Computed values

Calculations on a free-standing (110) film of 10 cation layers cut from zinc blende (F-43m) AlN (indexed on a 4.4 × 4.4 × 4.4 Å cell, 2×2 cell, with 3 H2O taken up on each face per 54 Å² cell) with one-shot HSE06 on r2SCAN+rVV10 orbitals and geometries (remark: not checked against measurements) yield an energy relative to bulk wurtzite (P63mc) and isolated H2O at 0 K of -15.4 meV per cation and an energy of the crystal that it was cut from relative to the bulk wurtzite (P63mc) phase of 51.4 meV per cation.